DFT results

Task: estimate the DFT-r2SCAN result for Ba16YZr7O32 (P4/mmm) (remark: the magnetic order is undecided).
Answer: largest local moment 0.26 μB, saturation magnetic polarisation Js 0.01 T, abs(P(EF)) 52 % and ferromagnetic stabilization energy relative to the lowest competing magnetic order -1 meV per magnetic atom

Task: estimate the r²SCAN with spin-orbit coupling, ΔSCF scaled to measurement result for La6Ga11TaO28 (C2) (ion: Bi3+, site: La4).
Answer: Bi³⁺ A-band absorption energy 4.241 eV